Simulation summary

| formula | system | theory | remark | result |
|---|---|---|---|---|
| OH- and H-passivated Si(100)-2×1 (one of each per dimer, OH lining one side of the row and H the other) | surface Si atom (bonded to O and 2 Si, and to F of the adsorbate; 1.5 Å below the adsorbate-free surface's top heavy atom) beside reacted F2 (split into 2 × F (on Si)), areal coverage of 0.85 per square nanometer | PBEsol ΔSCF on r²SCAN+rVV10 geometries | other products may be lower | core-level Si 2p3/2 binding energy (from the vacuum level of the adsorbate-free surface, calibrated to one measured line) 105.46 eV; core-level Si 2p3/2 binding-energy shift (relative to the substrate's own line) 1.75 eV |
| β-Si3N4 (0001) with surface densities of 6.0 nm⁻² for NH2 and 6.0 nm⁻² for NH | surface Si atom (bonded to 3 N, and to F of the adsorbate; 1.5 Å below the adsorbate-free surface's top heavy atom) beside reacted F2 (split into FH2N (with NH2 from the slab, with no bond to the surface) and F (on Si)), areal coverage of 0.67 per square nanometer | PBEsol ΔSCF on r²SCAN+rVV10 geometries | its lab check passed, but had no case like this; other products may be lower | core-level Si 2p3/2 binding energy (from the vacuum level of the adsorbate-free surface, calibrated to one measured line) 105.25 eV; core-level Si 2p3/2 binding-energy shift (relative to the substrate's own line) 0.70 eV |
| (101) face of alpha-cristobalite SiO2 with 2.4 O-bound trimethylsilyl groups and 2.4 OH groups per square nanometre | surface Si atom (bonded to O and 2 C, and to F of the adsorbate; 1.3 Å below the adsorbate-free surface's top heavy atom) beside reacted NF3 (split into CH3F2N (with CH3 from the slab, with no bond to the surface) and F (on Si)), areal coverage of 0.61 per square nanometer | PBEsol ΔSCF on r²SCAN+rVV10 geometries | its lab check passed, but had no case like this; one of several forms of this termination; other products may be lower | core-level Si 2p3/2 binding energy (from the vacuum level of the adsorbate-free surface, calibrated to one measured line) 106.62 eV; core-level Si 2p3/2 binding-energy shift (relative to the substrate's own line) -0.96 eV |
| pristine CoSi2(111) terminated by a complete Si–Co–Si triple layer | Si atom (bonded to 2 H and 2 N, and to Co of the surface) of intact adsorbed SiH2(NMe2)2, areal coverage of 0.91 per square nanometer | PBEsol ΔSCF on r²SCAN+rVV10 geometries | its lab check passed, but had no case like this; partly dissociated, with a bond stretched by over 18% | core-level Si 2p3/2 binding energy (from the Fermi level, calibrated to one measured line) 99.96 eV; core-level Si 2p3/2 binding-energy shift (relative to the substrate's own line) 0.39 eV |
| bare C54-phase TiSi2(001) | surface Si atom (bonded to Si and 4 Ti, and to Ta of the adsorbate; level with the adsorbate-free surface's top heavy atom; one of 2 alike) beside reacted Ta(NtBu)(NEt2)3 (split into C12H29N3Ta (on Si and Ti) and C4H10N (on Si and Ti)), areal coverage of 0.64 per square nanometer | r²SCAN ΔSCF on r²SCAN+rVV10 geometries | its lab check passed, but had no case like this; the thin slab distorts; the surface is metastable, as it has a lower form; other products may be lower | core-level Si 2p3/2 binding energy (from the Fermi level, calibrated to one measured line) 98.54 eV; core-level Si 2p3/2 binding-energy shift (relative to the substrate's own line) -0.43 eV; initial-state part of the Si 2p3/2 shift (relative to the substrate's own line) -0.31 eV; final-state (screening) part of the Si 2p3/2 shift (relative to the substrate's own line) -0.12 eV |
| bare NiSi(010), in the setting Pnma, whose b is the shortest axis | surface Si atom (bonded to 4 Ni and Si, and to P of the adsorbate; 0.1 Å above the adsorbate-free surface's top heavy atom; one of 2 alike) beside reacted PCl3 (split into Cl2P (on Ni and Si) and Cl (on Si)), coverage 0.89 per nm² | PBEsol ΔSCF on r²SCAN+rVV10 geometries | its lab check passed, but had no case like this; the thin slab distorts; the surface is metastable, as it has a lower form; other products may be lower | core-level Si 2p3/2 binding energy (from the Fermi level, calibrated to one measured line) 99.67 eV; core-level Si 2p3/2 binding-energy shift (relative to the substrate's own line) -0.10 eV |
| F-terminated amorphous Al2O3 (7.2 F nm⁻²) | Si atom (bonded to 3 C and Cl) of intact adsorbed SiMe3Cl, areal coverage of 0.90 per square nanometer | r²SCAN ΔSCF on r²SCAN+rVV10 geometries | its lab check passed, but had no case like this; one small patch, and a learned potential made the glass; the surface is metastable, as it has a lower form | core-level Si 2p3/2 binding energy (from the vacuum level of the adsorbate-free surface, calibrated to one measured line) 107.64 eV |
| bare RuAl(110) surface | Si atom (bonded to 4 Br) of intact adsorbed SiBr4, areal coverage of 1.00 per square nanometer | RPBE ΔSCF on r²SCAN+rVV10 geometries | its lab check passed, but had no case like this; at best metastable, as a reacted form is lower | core-level Si 2p3/2 binding energy (from the Fermi level, calibrated to one measured line) 102.16 eV |